Calculated properties

compound  symmetry  theory  result
SrLaIn4  No. 44  r2SCAN meta-GGA  plasma frequency ωp 2.80 eV; Fermi velocity vF (rms) 3.97 ×10⁵ m/s; ρλ 27.5 ×10⁻¹⁶ Ω m²; lowest plasma frequency ωp 2.21 eV; ωp,max 3.07 eV; ρλ along the most favorable axis 22.9 ×10⁻¹⁶ Ω m²
Th2CBr3  No. 12  HSE06 hybrid DFT  calculated minimum vertical gap between the valence and conduction bands 0.84 eV; calculated band gap with SOC 0.27 eV; calculated lowest direct energy gap with spin–orbit effects 0.82 eV